First-principles data

* Bi2STeCl2 (space group P3m1): rVV10 heat of formation -0.73 eV/atom
* ordered Cd0.5Zn0.5S (space group Cm): optB88-vdW heat of formation -0.84 eV/atom
* ordered NbAs0.5P0.5 (space group Imm2): SevenNet-0 (machine-learned potential) heat of formation -0.78 eV/atom
* La3Pt6Cu2Au (space group C2/m): PBEsol heat of formation -0.62 eV/atom
* In2Ga3As2Sb3 (space group R3m): r2SCAN+SOC heat of formation -0.26 eV/atom
* ordered Zn0.25Hg0.75Te (space group P-43m): HSE06 heat of formation -0.36 eV/atom
* cobalt carbodiimide (CoCN2) (space group P6_3/mmc): PET-OMat-S (machine-learned potential) heat of formation 0.19 eV/atom
* AlIn3Se4 (space group Pm-3m): AM05 heat of formation -0.37 eV/atom
* KNaGa2Si2 (space group P4mm): HSE06 (remark: doubtful: it includes the strain energy of another functional's geometry) heat of formation -0.02 eV/atom
* Ir5GaAl4 (space group P4/mmm): r2SCAN heat of formation -0.91 eV/atom
* AgGaSeTe (space group I2_12_12_1): PET-OMat-S (machine-learned potential) heat of formation -0.36 eV/atom
* CrCu3Se4 (space group P-43m): r2SCAN heat of formation -0.38 eV/atom
* NbHfTaC3 (space group Imm2): LDA heat of formation -0.81 eV/atom
* YAgSe2 (space group C2): PET-OMAD-S (machine-learned potential) heat of formation -1.20 eV/atom
* SnCu (space group Cmcm): PET-OMat-S (machine-learned potential) heat of formation 0.02 eV/atom
* Mg2Sn2Se3Te (space group Cm): r2SCAN heat of formation -0.79 eV/atom
* In2Ga2SbN5 (space group R3m): HSE06 (remark: doubtful: it includes the strain energy of another functional's geometry) heat of formation 0.18 eV/atom
* Rb2Sb2STe3 (space group P1): r2SCAN heat of formation -0.67 eV/atom
* FrNa4Br5 (space group Immm): HSE06 heat of formation -1.70 eV/atom
* CaCdZnO3 (space group P21/m): LDA (remark: doubtful: it includes the strain energy of another functional's geometry) heat of formation -2.08 eV/atom
* SrYRu2Ge2 (space group P4mm): HSE06 (remark: doubtful: it includes the strain energy of another functional's geometry) heat of formation -0.67 eV/atom
* TiAuAl (space group F-43m): RPA@r2SCAN heat of formation -0.42 eV/atom
* CsTl2I3 (space group P-3m1): PBEsol heat of formation -1.05 eV/atom
* Ga5BP6 (space group Pmm2): PBEsol heat of formation -0.33 eV/atom